Calculated properties

## Mg₂Zn₃O₅ [I-4m2]
PBE+D3(BJ) results
calculated energy gap: 1.5 eV
expt.: Zn0.6Mg0.4O (alloy, wurtzite, P63mc): optical gap 4.35 eV (film, 298 K, approximate, excitonic absorption edge, barrier layers, optical transmittance)

## Ti₃B₂Si [P6₃/mmc], ε_biax = +1.6% in the (0001) plane, all other strains zero
PBE results
mean density of states in a window of roughly ±0.4 eV centred on EF: 0.610 states/eV per atom
strain-induced change in total energy: 5.330 meV/atom
average in-plane normal stress (+ tensile, − compressive): 4.878 GPa